Ag (silver) in Fm-3m, #225, isolated 1.85 nm thick (100) slab, 9 atomic layers, 300 K, current along [001] / RPBE on rescaled r2SCAN geometries (remark: not checked against measurements) / G_ball/W (ΔEF = -0.2 eV): 18.6 G₀/nm / G_ball/W (ΔEF = -0.1 eV): 19.0 G₀/nm / G_ball/W (ΔEF = +0.1 eV): 18.6 G₀/nm / G_ball/W (ΔEF = +0.2 eV): 19.1 G₀/nm
WC (tungsten carbide) in P-6m2, #187, isolated 2.41 nm thick (0001) slab, 17 atomic layers, both faces W-terminated, 300 K, current along [1-100] / RPBE on rescaled r2SCAN geometries (remark: not checked against measurements) / G_ball/W (ΔEF = -0.2 eV): 13.2 G₀/nm / G_ball/W (ΔEF = -0.1 eV): 11.3 G₀/nm / G_ball/W (ΔEF = +0.1 eV): 8.93 G₀/nm / G_ball/W (ΔEF = +0.2 eV): 8.05 G₀/nm
Ir (iridium) in Fm-3m, #225, isolated 3.11 nm thick (111) slab, 14 atomic layers, with 7.8 H atoms/nm² adsorbed in an ordered layer on the top face, 300 K, current along [10-1] / PBEsol + non-self-consistent spin-orbit coupling on rescaled r2SCAN geometries (remark: not checked against measurements) / G_ball/W: 55.6 G₀/nm / conductance per unit cross-section in the ballistic limit: 1.39 ×10¹⁵ S/m² / ballistic conductance per unit area normalised by its bulk value: 0.716 / relative conductivity σ/σ_bulk (constant-τ approximation, same τ for both): 0.530 / fraction of the adsorbate-free film's ballistic conductance along the same lattice direction: 0.820
Al (aluminum) in Fm-3m, #225, isolated 0.69 nm thick (111) slab, 3 atomic layers, 300 K, current along [10-1] / r2SCAN (remark: not checked against measurements) / G_ball/W (ΔEF = -0.2 eV): 9.98 G₀/nm / G_ball/W (ΔEF = -0.1 eV): 10.2 G₀/nm / G_ball/W (ΔEF = +0.1 eV): 11.2 G₀/nm / G_ball/W (ΔEF = +0.2 eV): 11.6 G₀/nm
CoSi2 in Fm-3m, free-standing 1.23 nm thick (111) film, 12 atomic layers, both faces Si-terminated and cut 0.77 Å above the next Co layer, with 8.2 H atoms/nm² adsorbed in an ordered layer on the top face, 300 K, current along [10-1] / r2SCAN (remark: not checked against measurements) / G_ball/W: 11.2 G₀/nm / conductance per unit cross-section in the ballistic limit: 0.707 ×10¹⁵ S/m² / ballistic conductance per unit area normalised by its bulk value: 0.885 / relative conductivity σ/σ_bulk (constant-τ approximation, same τ for both): 0.686 / fraction of the adsorbate-free film's ballistic conductance along the same lattice direction: 0.827
AlPt in P213, #198, isolated 1.46 nm thick (100) slab, 12 atomic layers, both faces Al/Pt-terminated and cut 0.92 Å above the next Al/Pt layer, 300 K, current along the more conductive in-plane <100> axis / r2SCAN (remark: not checked against measurements) / G_ball/W: 4.88 G₀/nm / conductance per unit cross-section in the ballistic limit: 0.258 ×10¹⁵ S/m² / ballistic conductance per unit area normalised by its bulk value: 1.28 / relative conductivity σ/σ_bulk (constant-τ approximation, same τ for both): 1.17
TaN (tantalum nitride) in P-6m2, #187, isolated 0.72 nm thick (0001) slab, 5 atomic layers, both faces Ta-terminated, with 6.7 Cl atoms/nm² adsorbed in an ordered layer on the top face, 300 K, current along [1-100] / RPBE on rescaled r2SCAN geometries (remark: not checked against measurements; a slightly lower magnetic state may exist; the adsorbed atoms are so close that they probably repel and overlap) / G_ball/W: 4.57 G₀/nm / conductance per unit cross-section in the ballistic limit: 0.487 ×10¹⁵ S/m² / ballistic conductance per unit area normalised by its bulk value: 11.8 / relative conductivity σ/σ_bulk (constant-τ approximation, same τ for both): 9.57
Al3Sc (scandium trialuminide) in Pm-3m, #221, isolated 0.72 nm thick (110) slab, 5 atomic layers, both faces Al-terminated, 300 K, current along [001] / PBEsol on rescaled r2SCAN geometries (remark: not checked against measurements) / G_ball/W: 7.58 G₀/nm / conductance per unit cross-section in the ballistic limit: 0.815 ×10¹⁵ S/m² / ballistic conductance per unit area normalised by its bulk value: 1.40 / relative conductivity σ/σ_bulk (constant-τ approximation, same τ for both): 1.02
AlIr in Pm-3m, #221, isolated 1.91 nm thick (110) slab, 9 atomic layers, 300 K, current along [1-10] / PBEsol + non-self-consistent spin-orbit coupling on rescaled r2SCAN geometries (remark: not checked against measurements) / G_ball/W: 6.15 G₀/nm / conductance per unit cross-section in the ballistic limit: 0.250 ×10¹⁵ S/m² / ballistic conductance per unit area normalised by its bulk value: 0.817 / relative conductivity σ/σ_bulk (constant-τ approximation, same τ for both): 0.622
MoSi2 (molybdenum disilicide) in I4/mmm, #139, isolated 1.17 nm thick (001) slab, 9 atomic layers, both faces Si-terminated and cut 1.29 Å above the next Mo layer, with 9.7 Cl atoms/nm² adsorbed in an ordered layer on the top face, 300 K, current along [110] / RPBE on rescaled r2SCAN geometries (remark: not checked against measurements; the adsorbed atoms are so close that they probably repel and overlap) / G_ball/W (ΔEF = -0.2 eV): 5.74 G₀/nm / G_ball/W (ΔEF = -0.1 eV): 5.39 G₀/nm / G_ball/W (ΔEF = +0.1 eV): 6.17 G₀/nm / G_ball/W (ΔEF = +0.2 eV): 6.34 G₀/nm
CoSi (cobalt monosilicide) in P213, #198, isolated 0.66 nm thick (100) slab, 12 atomic layers, both faces Co/Si-terminated and cut 1.32 Å above the next Co/Si layer, 300 K, current along the less conductive in-plane <100> axis / PBEsol on rescaled r2SCAN geometries (remark: not checked against measurements; functionals differ widely on its moments) / G_ball/W: 3.25 G₀/nm / conductance per unit cross-section in the ballistic limit: 0.383 ×10¹⁵ S/m² / ballistic conductance per unit area normalised by its bulk value: 5.06 / relative conductivity σ/σ_bulk (constant-τ approximation, same τ for both): 4.58 / majority-spin fraction of the ballistic conductance: 57 %
Pt (platinum) in Fm-3m, #225, isolated 1.11 nm thick (110) slab, 8 atomic layers, 300 K, current along [001] / PBEsol (remark: not checked against measurements) / G_ball/W: 23.4 G₀/nm / conductance per unit cross-section in the ballistic limit: 1.63 ×10¹⁵ S/m² / ballistic conductance per unit area normalised by its bulk value: 0.747 / relative conductivity σ/σ_bulk (constant-τ approximation, same τ for both): 0.553
Ta in Im-3m, free-standing 0.5 nm thick (100) film, 3 atomic layers, 300 K, current along [011] / PBEsol + non-self-consistent spin-orbit coupling on rescaled r2SCAN geometries (remark: not checked against measurements) / G_ball/W (ΔEF = -0.2 eV): 8.25 G₀/nm / G_ball/W (ΔEF = -0.1 eV): 7.67 G₀/nm / G_ball/W (ΔEF = +0.1 eV): 4.61 G₀/nm / G_ball/W (ΔEF = +0.2 eV): 3.73 G₀/nm
TiSi2 (titanium disilicide) in Fddd, #70, isolated 1.07 nm thick (001) slab, with a the shortest axis and c the longest, 5 atomic layers, with 5.1 H atoms/nm² adsorbed in an ordered layer on the top face, 300 K, current along [1-10] / r2SCAN (remark: not checked against measurements) / G_ball/W (ΔEF = -0.2 eV): 5.56 G₀/nm / G_ball/W (ΔEF = -0.1 eV): 4.89 G₀/nm / G_ball/W (ΔEF = +0.1 eV): 4.87 G₀/nm / G_ball/W (ΔEF = +0.2 eV): 6.08 G₀/nm
NiAl (nickel monoaluminide) in Pm-3m, #221, isolated 3.04 nm thick (110) slab, 15 atomic layers, with 8.6 F atoms/nm² adsorbed in an ordered layer on the top face, 300 K, current along [1-10] / r2SCAN (remark: not checked against measurements) / G_ball/W (ΔEF = -0.2 eV): 33.2 G₀/nm / G_ball/W (ΔEF = -0.1 eV): 33.2 G₀/nm / G_ball/W (ΔEF = +0.1 eV): 31.8 G₀/nm / G_ball/W (ΔEF = +0.2 eV): 31.9 G₀/nm
AlMo3 in Pm-3n, #223, isolated 0.93 nm thick (100) slab, 7 atomic layers, both faces Al/Mo-terminated, 300 K, current along the less conductive in-plane <100> axis / PBEsol on rescaled r2SCAN geometries (remark: not checked against measurements) / G_ball/W (ΔEF = -0.2 eV): 8.11 G₀/nm / G_ball/W (ΔEF = -0.1 eV): 7.77 G₀/nm / G_ball/W (ΔEF = +0.1 eV): 6.79 G₀/nm / G_ball/W (ΔEF = +0.2 eV): 7.30 G₀/nm
W (tungsten) in Im-3m, #229, isolated 1.12 nm thick (110) slab, 5 atomic layers, 300 K, current along [001] / r2SCAN (remark: not checked against measurements) / G_ball/W (ΔEF = -0.2 eV): 15.5 G₀/nm / G_ball/W (ΔEF = -0.1 eV): 15.8 G₀/nm / G_ball/W (ΔEF = +0.1 eV): 18.7 G₀/nm / G_ball/W (ΔEF = +0.2 eV): 19.5 G₀/nm
Ru in P63/mmc, free-standing 1.76 nm thick (11-20) film, 13 atomic layers, 300 K, current along [0001] / r2SCAN (remark: not checked against measurements; magnetic here, unlike the bulk, perhaps spuriously; functionals differ widely on its moments) / G_ball/W (ΔEF = -0.2 eV): 24.9 G₀/nm / G_ball/W (ΔEF = -0.1 eV): 24.5 G₀/nm / G_ball/W (ΔEF = +0.1 eV): 24.6 G₀/nm / G_ball/W (ΔEF = +0.2 eV): 26.5 G₀/nm
Nb in Im-3m, free-standing 3.05 nm thick (110) film, 13 atomic layers, 300 K, current along [1-1-1] / r2SCAN (remark: not checked against measurements) / G_ball/W (ΔEF = -0.2 eV): 62.4 G₀/nm / G_ball/W (ΔEF = -0.1 eV): 62.0 G₀/nm / G_ball/W (ΔEF = +0.1 eV): 53.9 G₀/nm / G_ball/W (ΔEF = +0.2 eV): 51.1 G₀/nm
ZrN in Fm-3m, free-standing 1.15 nm thick (100) film, 5 atomic layers, 300 K, current along [001] / r2SCAN (remark: not checked against measurements) / G_ball/W (ΔEF = -0.2 eV): 13.6 G₀/nm / G_ball/W (ΔEF = -0.1 eV): 14.2 G₀/nm / G_ball/W (ΔEF = +0.1 eV): 14.2 G₀/nm / G_ball/W (ΔEF = +0.2 eV): 14.1 G₀/nm
CoAl (cobalt aluminide) in Pm-3m, #221, isolated 1.8 nm thick (110) slab, 9 atomic layers, 300 K, current along [001] / RPBE on rescaled PBEsol geometries (remark: not checked against measurements) / G_ball/W: 12.5 G₀/nm / conductance per unit cross-section in the ballistic limit: 0.532 ×10¹⁵ S/m² / ballistic conductance per unit area normalised by its bulk value: 1.14 / relative conductivity σ/σ_bulk (constant-τ approximation, same τ for both): 0.859
RuAl (ruthenium aluminide) in Pm-3m, #221, isolated 0.43 nm thick (111) slab, 5 atomic layers, both faces Al-terminated, 300 K, current along [10-1] / PBEsol on rescaled r2SCAN geometries (remark: not checked against measurements; functionals differ widely on its moments) / G_ball/W (ΔEF = -0.2 eV): 4.69 G₀/nm / G_ball/W (ΔEF = -0.1 eV): 4.30 G₀/nm / G_ball/W (ΔEF = +0.1 eV): 5.29 G₀/nm / G_ball/W (ΔEF = +0.2 eV): 5.69 G₀/nm
NiSi2 (nickel disilicide) in Fm-3m, #225, isolated 0.62 nm thick (111) slab, 6 atomic layers, both faces Si-terminated and cut 0.78 Å above the next Ni layer, with 8 N atoms/nm² adsorbed in an ordered layer on the top face, 300 K, current along [1-21] / r2SCAN (remark: not checked against measurements; the adsorbed layer is unstable against desorbing as molecules) / G_ball/W (ΔEF = -0.2 eV): 4.86 G₀/nm / G_ball/W (ΔEF = -0.1 eV): 4.53 G₀/nm / G_ball/W (ΔEF = +0.1 eV): 4.16 G₀/nm / G_ball/W (ΔEF = +0.2 eV): 3.97 G₀/nm
IrSi in Pnma, free-standing 0.83 nm thick (100) film, 9 atomic layers, both faces Si-terminated and cut 1.00 Å above the next Ir layer, 300 K, current along [010] / PBEsol on rescaled r2SCAN geometries (remark: not checked against measurements) / G_ball/W: 6.04 G₀/nm / conductance per unit cross-section in the ballistic limit: 0.565 ×10¹⁵ S/m² / ballistic conductance per unit area normalised by its bulk value: 0.815 / relative conductivity σ/σ_bulk (constant-τ approximation, same τ for both): 0.556
RhSi (rhodium silicide) in P213, #198, isolated 0.81 nm thick (111) slab, 12 atomic layers, unlike faces with the top one Rh-terminated and cut 0.81 Å above the next Si layer, 300 K, current along [10-1] / RPBE on rescaled r2SCAN geometries (remark: not checked against measurements; very sensitive to the Fermi level) / G_ball/W: 2.63 G₀/nm / conductance per unit cross-section in the ballistic limit: 0.248 ×10¹⁵ S/m² / ballistic conductance per unit area normalised by its bulk value: 2.39 / relative conductivity σ/σ_bulk (constant-τ approximation, same τ for both): 1.18
RhAl (rhodium aluminide) in Pm-3m, #221, isolated 0.63 nm thick (110) slab, 3 atomic layers, with 8 N atoms/nm² adsorbed in an ordered layer on the top face, 300 K, current along [1-10] / RPBE on rescaled r2SCAN geometries (remark: not checked against measurements; functionals differ widely on its moments) / G_ball/W (ΔEF = -0.2 eV): 5.62 G₀/nm / G_ball/W (ΔEF = -0.1 eV): 5.26 G₀/nm / G_ball/W (ΔEF = +0.1 eV): 3.85 G₀/nm / G_ball/W (ΔEF = +0.2 eV): 2.86 G₀/nm
PtSi (platinum silicide) in Pnma, #62, isolated 0.56 nm thick (100) slab, 8 atomic layers, both faces Si-terminated and cut 0.96 Å above the next Pt layer, 300 K, current along [001] / r2SCAN (remark: not checked against measurements) / G_ball/W: 5.08 G₀/nm / conductance per unit cross-section in the ballistic limit: 0.701 ×10¹⁵ S/m² / ballistic conductance per unit area normalised by its bulk value: 1.79 / relative conductivity σ/σ_bulk (constant-τ approximation, same τ for both): 1.25
MoP (molybdenum phosphide) in P-6m2, #187, isolated 0.8 nm thick (0001) slab, 5 atomic layers, both faces Mo-terminated, with 5.5 O atoms/nm² adsorbed in an ordered layer on the top face, 300 K, current along [1-100] / PBEsol + non-self-consistent spin-orbit coupling on rescaled r2SCAN geometries (remark: not checked against measurements) / G_ball/W: 6.73 G₀/nm / conductance per unit cross-section in the ballistic limit: 0.661 ×10¹⁵ S/m² / ballistic conductance per unit area normalised by its bulk value: 1.07 / relative conductivity σ/σ_bulk (constant-τ approximation, same τ for both): 0.476
NiSi in Pnma, free-standing 0.84 nm thick (001) film, 12 atomic layers, both faces Si-terminated and cut 0.59 Å above the next Ni layer, 300 K, current along [100] / r2SCAN (remark: not checked against measurements; a slightly lower magnetic state may exist) / G_ball/W (ΔEF = -0.2 eV): 4.41 G₀/nm / G_ball/W (ΔEF = -0.1 eV): 4.65 G₀/nm / G_ball/W (ΔEF = +0.1 eV): 6.22 G₀/nm / G_ball/W (ΔEF = +0.2 eV): 6.56 G₀/nm
Rh (rhodium metal) in Fm-3m, #225, isolated 1.32 nm thick (111) slab, 6 atomic layers, 300 K, current along [1-21] / RPBE on rescaled r2SCAN geometries (remark: not checked against measurements; functionals differ widely on its moments) / G_ball/W (ΔEF = -0.2 eV): 33.5 G₀/nm / G_ball/W (ΔEF = -0.1 eV): 33.0 G₀/nm / G_ball/W (ΔEF = +0.1 eV): 29.2 G₀/nm / G_ball/W (ΔEF = +0.2 eV): 29.4 G₀/nm
Mo (molybdenum) in Im-3m, #229, isolated 0.16 nm thick (100) slab, 1 atomic layer, 300 K, current along [001] / PBEsol on rescaled r2SCAN geometries (remark: not checked against measurements; the relaxation wasn't fully converged) / G_ball/W (ΔEF = -0.2 eV): 3.79 G₀/nm / G_ball/W (ΔEF = -0.1 eV): 3.81 G₀/nm / G_ball/W (ΔEF = +0.1 eV): 5.16 G₀/nm / G_ball/W (ΔEF = +0.2 eV): 5.60 G₀/nm
RuSi (ruthenium monosilicide) in Pm-3m, #221, isolated 0.62 nm thick (110) slab, 3 atomic layers, 300 K, current along [1-10] / PBEsol + non-self-consistent spin-orbit coupling on rescaled r2SCAN geometries (remark: not checked against measurements) / G_ball/W: 6.32 G₀/nm / conductance per unit cross-section in the ballistic limit: 0.793 ×10¹⁵ S/m² / ballistic conductance per unit area normalised by its bulk value: 1.84 / relative conductivity σ/σ_bulk (constant-τ approximation, same τ for both): 1.09